Calculated properties

| crystal | space group | system | theory | computed band gap [eV] |
|---|---|---|---|---|
| NH4SnI5 | P-42m | start: HSE06 | GW (G0W0@HSE06) | 2.67 |